## tetragonal C16H24AgKN4O12 (#87)
r2SCAN+rVV10 results
mean phonon frequency (K): 81 cm-1
mean phonon frequency (Ag): 212 cm-1
mean phonon frequency (C): 887 cm-1
mean phonon frequency (O): 428 cm-1
mean phonon frequency (N): 762 cm-1
mean phonon frequency (H): 1660 cm-1

## orthorhombic YAsSe (#62)
r2SCAN results
mean phonon frequency (Y): 144 cm-1
mean phonon frequency (As): 143 cm-1
mean phonon frequency (Se): 152 cm-1

## cubic Cs2GeCl6 (caesium hexachlorogermanate) (#225)
r2SCAN+rVV10 results
mean phonon frequency (Cs): 61 cm-1
mean phonon frequency (Ge): 198 cm-1
mean phonon frequency (Cl): 175 cm-1

## trigonal YAlIrO6 (#163)
r2SCAN results
mean phonon frequency (Y): 161 cm-1
mean phonon frequency (Al): 400 cm-1
mean phonon frequency (Ir): 206 cm-1
mean phonon frequency (O): 470 cm-1

## Li2SnTeO6 (Pnn2)
r2SCAN results
mean phonon frequency (Li): 332 cm-1
mean phonon frequency (Sn): 210 cm-1
mean phonon frequency (Te): 260 cm-1
mean phonon frequency (O): 467 cm-1

## trigonal Ho2O2(CN2) (#164)
r2SCAN results
mean phonon frequency (Ho): 146 cm-1
mean phonon frequency (C): 858 cm-1
mean phonon frequency (O): 459 cm-1
mean phonon frequency (N): 560 cm-1

## cubic boron monoarsenide (#216)
r2SCAN results
mean phonon frequency (B): 637 cm-1
mean phonon frequency (As): 242 cm-1

## monoclinic RbHSO4 (rubidium bisulfate) (#14)
r2SCAN results
mean phonon frequency (Rb): 74 cm-1
mean phonon frequency (H): 1635 cm-1
mean phonon frequency (S): 668 cm-1
mean phonon frequency (O): 489 cm-1

## orthorhombic MgGaMoO4 (#74)
r2SCAN+U results
mean phonon frequency (Mg): 336 cm-1
mean phonon frequency (Ga): 247 cm-1
mean phonon frequency (Mo): 234 cm-1
mean phonon frequency (O): 473 cm-1

## MgCd4O5 (I4/m)
r2SCAN results
mean phonon frequency (Mg): 262 cm-1
mean phonon frequency (Cd): 134 cm-1
mean phonon frequency (O): 342 cm-1

## rhombohedral RbSmO2 (#166)
r2SCAN results
mean phonon frequency (Rb): 93 cm-1
mean phonon frequency (Sm): 138 cm-1
mean phonon frequency (O): 338 cm-1

## SrCaCdP2 (Cmc21)
r2SCAN+rVV10 results
mean phonon frequency (Sr): 107 cm-1
mean phonon frequency (Ca): 187 cm-1
mean phonon frequency (Cd): 106 cm-1
mean phonon frequency (P): 231 cm-1

## monoclinic Li2SeO4·H2O (#4)
r2SCAN results
mean phonon frequency (Li): 418 cm-1
mean phonon frequency (H): 1684 cm-1
mean phonon frequency (Se): 334 cm-1
mean phonon frequency (O): 433 cm-1

## cubic Ti3InN (#221)
r2SCAN results
mean phonon frequency (Ti): 220 cm-1
mean phonon frequency (In): 137 cm-1
mean phonon frequency (N): 496 cm-1

## MgSe2O7 (P-1)
r2SCAN results
mean phonon frequency (Mg): 306 cm-1
mean phonon frequency (Se): 331 cm-1
mean phonon frequency (O): 455 cm-1

## triclinic BaSbSe2F (#2)
r2SCAN+rVV10 results
mean phonon frequency (Ba): 99 cm-1
mean phonon frequency (Sb): 117 cm-1
mean phonon frequency (Se): 123 cm-1
mean phonon frequency (F): 220 cm-1

## tetragonal Cu4TiS4 (#121)
r2SCAN results
mean phonon frequency (Cu): 123 cm-1
mean phonon frequency (Ti): 301 cm-1
mean phonon frequency (S): 271 cm-1

## double perovskite Ba2ScNbO6
r2SCAN results
mean phonon frequency (Ba): 105 cm-1
mean phonon frequency (Sc): 280 cm-1
mean phonon frequency (Nb): 252 cm-1
mean phonon frequency (O): 376 cm-1

## 6H-Ba3FeRu2O9
r2SCAN+U results
mean phonon frequency: 297 cm-1
Debye temperature of the mean phonon frequency: 570 K
widest phonon gap: 53 cm-1
zero point energy: 55.3 meV/atom
isochoric specific heat at 298 K: 0.378 J/(g K)

## hexagonal LiSrPO4 (lithium strontium orthophosphate) (#169)
r2SCAN results
mean phonon frequency (Li): 449 cm-1
mean phonon frequency (Sr): 131 cm-1
mean phonon frequency (P): 642 cm-1
mean phonon frequency (O): 491 cm-1

## triclinic C10H12Br2CuN4O2 (#2)
r2SCAN+rVV10 results
mean phonon frequency (Cu): 172 cm-1
mean phonon frequency (C): 847 cm-1
mean phonon frequency (O): 566 cm-1
mean phonon frequency (N): 722 cm-1
mean phonon frequency (H): 1671 cm-1
mean phonon frequency (Br): 98 cm-1

## cubic Cu3MnSe4 (#215)
r2SCAN results
mean phonon frequency (Cu): 137 cm-1
mean phonon frequency (Mn): 218 cm-1
mean phonon frequency (Se): 145 cm-1

## orthorhombic FeS (ferrous sulfide) (#67)
r2SCAN+rVV10 results
mean phonon frequency (Fe): 198 cm-1
mean phonon frequency (S): 263 cm-1

## hexagonal Ga2(HPO3)3 (gallium(III) phosphite) (#176)
r2SCAN results
mean phonon frequency (Ga): 227 cm-1
mean phonon frequency (H): 1464 cm-1
mean phonon frequency (P): 600 cm-1
mean phonon frequency (O): 514 cm-1

## double perovskite Ca2FeOsO6 (P21/c)
r2SCAN+U results
mean phonon frequency (Ca): 214 cm-1
mean phonon frequency (Fe): 231 cm-1
mean phonon frequency (Os): 192 cm-1
mean phonon frequency (O): 423 cm-1

## pyrochlore yttrium dititanate (#227)
r2SCAN results
mean phonon frequency (Y): 153 cm-1
mean phonon frequency (Ti): 275 cm-1
mean phonon frequency (O): 420 cm-1

## monoclinic Ca2CoTeO6 (#14)
r2SCAN+U results
mean phonon frequency (Ca): 217 cm-1
mean phonon frequency (Co): 200 cm-1
mean phonon frequency (Te): 263 cm-1
mean phonon frequency (O): 429 cm-1

## trigonal WMoSe3S (#156)
r2SCAN+rVV10 results
mean phonon frequency (W): 167 cm-1
mean phonon frequency (Mo): 237 cm-1
mean phonon frequency (Se): 197 cm-1
mean phonon frequency (S): 324 cm-1

## monoclinic Cu2MnSnSe2S2 (#5)
r2SCAN results
mean phonon frequency: 167 cm-1
Debye temperature of the mean phonon frequency: 320 K
widest phonon gap: 27 cm-1
zero point energy: 31.0 meV/atom
isochoric specific heat at 298 K: 0.357 J/(g K)

## CsTmZnSe3 (Cmcm)
r2SCAN+rVV10 results
mean phonon frequency (Cs): 59 cm-1
mean phonon frequency (Tm): 100 cm-1
mean phonon frequency (Zn): 145 cm-1
mean phonon frequency (Se): 142 cm-1

## SnMoO2 (P2/c)
r2SCAN+U+rVV10 results
mean phonon frequency (Sn): 97 cm-1
mean phonon frequency (Mo): 215 cm-1
mean phonon frequency (O): 419 cm-1

## HfZr3O8 (I-42m)
r2SCAN results
mean phonon frequency (Hf): 144 cm-1
mean phonon frequency (Zr): 214 cm-1
mean phonon frequency (O): 449 cm-1